| Crystal | Space group | Case | Functional | Remark | E_surf [J/m²] |
|---|---|---|---|---|---|
| AuRhS2 | R3m | (11-20) surface | r²SCAN+rVV10 | - | 0.80 |
| HfZr2Ge(210) slab | #86 | - | PBEsol | - | 1.99 |
| MgNbRhZn(221) slab | #216 | - | r2SCAN | may be polar | 1.94 |
| YAlGeO5(211) slab | #55 | - | r2SCAN | - | 1.53 |
| Ni5Be6 | Immm | (011) surface, no spin | r2SCAN | - | 2.29 |
| AgSn2Te3 | P4/mmm | (101) surface | r2SCAN | perhaps lowered by a distortion | 0.24 |
| CsIn2GaSb2Te2(001) slab | #119 | - | r²SCAN+rVV10 | may be polar | 0.67 |
| CuAl2PN4(101) slab | #82 | - | r²SCAN+rVV10 | - | 2.52 |
| BiCuS(011) slab | #1 | - | r2SCAN | - | 0.32 |
| ordered Mg0.2Zn0.8O(110) slab | #33 | - | r2SCAN | - | 1.20 |
| Lu2Pd(105) slab | #139 | - | r²SCAN+rVV10 | - | 1.32 |
| Hf3Ga2Ge2SiTe | I-4m2 | (001) surface | r²SCAN+rVV10 | - | 0.30 |
| AgAuSe(11-1) slab | #12 | - | r2SCAN | may be polar | 0.36 |
| Pt27Cu5 | P4/mmm | (103) surface | r2SCAN | - | 1.86 |
| Ti5Os8Ge3(100) slab | #221 | - | r2SCAN | - | 3.05 |
| WSi2(010) slab | #12 | - | r2SCAN | - | 2.18 |
| Zr3Pt2CuIn2Sb | Amm2 | (010) surface | r2SCAN | - | 1.28 |
| Al2SiTe(101) slab | #122 | - | r²SCAN+rVV10 | may be polar | 0.94 |
| Cs2RuRh3Sb4(010) slab | #21 | - | PBEsol | - | 0.28 |
| Sr4Cd2As2Se3 | P-3m1 | (11-20) surface | r²SCAN+rVV10 | - | 0.90 |
| Pb2Ta2O7(110) slab | #36 | - | r²SCAN+rVV10 | - | 0.96 |
| monoclinic BaBiO3 | C2/m | (31-1) surface | r2SCAN | perhaps lowered by a distortion | 0.63 |
| ordered W0.25Mo0.75N(10-10) slab | #186 | - | PBEsol | - | 2.08 |
| ZnBeS2 | Pna21 | (010) surface | r2SCAN | - | 0.55 |
| AlN(021) slab | #36 | - | r2SCAN | may be polar | 2.61 |
| KAg3Ru2(SO4)6(2-10) slab | #2 | - | r2SCAN | - | 0.23 |
| Li3SiSe4(1-10) slab | #2 | - | r²SCAN+rVV10 | - | 0.26 |
| Zn15Hf16RuO48 | P1 | (101) surface | r2SCAN | may be polar | 1.47 |
| Na3Li2NbO4(O2) | #15 | (111) surface plane | r2SCAN | may be polar | 0.61 |
| AlTi6O3 | P63/mmc | (10-17) surface | r2SCAN | - | 2.10 |
| Ta5Se2(001) slab | #139 | - | r²SCAN+rVV10 | - | 0.27 |
| Ca4MnSi3(213) slab | #140 | - | r2SCAN | - | 0.83 |